Computed values

PBEsol+DMFT run on Sc3CrN4 (P2/c) (remark: not the ground state) finished: largest lasting moment of a d shell in the paramagnet = 2.840 μB, largest instantaneous moment of a d shell = 3.079 μB
PBEsol+DMFT run on FeInO4 (P21/c) finished: largest lasting moment of a d shell in the paramagnet = 2.899 μB, largest instantaneous moment of a d shell = 3.162 μB
PBEsol+DMFT run on Mg2Ni2Al (Immm) finished: largest lasting moment of a d shell in the paramagnet = 0.017 μB, largest instantaneous moment of a d shell = 0.894 μB, mass enhancement of the quasiparticles = 1.123
PBEsol+DMFT run on CuCrTe2 (R-3m), at 8 GPa finished: largest lasting moment of a d shell in the paramagnet = 2.423 μB, largest instantaneous moment of a d shell = 2.874 μB
PBEsol+DMFT run on Mo (Fm-3m) finished: largest lasting moment of a d shell in the paramagnet = 0.099 μB, largest instantaneous moment of a d shell = 1.769 μB, mass enhancement of the quasiparticles = 1.125
PBEsol+DMFT run on Zr2TaVGe2 (Immm) finished: largest lasting moment of a d shell in the paramagnet = 0.220 μB, largest instantaneous moment of a d shell = 1.826 μB, mass enhancement of the quasiparticles = 1.112
PBEsol+DMFT run on Sr3Fe2O4Cl2 (I4/mmm) finished: largest lasting moment of a d shell in the paramagnet = 3.812 μB, largest instantaneous moment of a d shell = 3.851 μB
PBEsol+DMFT run on HfZr2PdNi3As4 (Pm) finished: largest lasting moment of a d shell in the paramagnet = 0.037 μB, largest instantaneous moment of a d shell = 0.994 μB, mass enhancement of the quasiparticles = 1.125
PBEsol+DMFT run on Cr4TiSe8 (P-3m1) finished: largest lasting moment of a d shell in the paramagnet = 2.996 μB, largest instantaneous moment of a d shell = 3.268 μB
PBEsol+DMFT run on TiAu2In (P4/mmm) finished: largest lasting moment of a d shell in the paramagnet = 0.545 μB, largest instantaneous moment of a d shell = 1.713 μB, mass enhancement of the quasiparticles = 1.507
PBEsol+DMFT run on V6W (R-3) finished: largest lasting moment of a d shell in the paramagnet = 0.287 μB, largest instantaneous moment of a d shell = 1.904 μB, mass enhancement of the quasiparticles = 1.303
PBEsol+DMFT run on Ru3RhCo6 (P3m1) finished: largest lasting moment of a d shell in the paramagnet = 0.823 μB, largest instantaneous moment of a d shell = 1.660 μB, mass enhancement of the quasiparticles = 1.923
PBEsol+DMFT run on V5S2 (I4/mmm) finished: largest lasting moment of a d shell in the paramagnet = 0.203 μB, largest instantaneous moment of a d shell = 1.885 μB, mass enhancement of the quasiparticles = 1.286
PBEsol+DMFT run on MnHgF2 (C2/m) finished: largest lasting moment of a d shell in the paramagnet = 4.924 μB, largest instantaneous moment of a d shell = 4.931 μB
PBEsol+DMFT run on Fe4Ni2InGa (P-4m2), on the lattice of Fe4Ni2AlGa finished: largest lasting moment of a d shell in the paramagnet = 2.410 μB, largest instantaneous moment of a d shell = 2.659 μB
PBEsol+DMFT run on cubic perovskite BaNbO3 (Pm-3m) finished: largest lasting moment of a d shell in the paramagnet = 0.197 μB, largest instantaneous moment of a d shell = 1.489 μB, mass enhancement of the quasiparticles = 1.242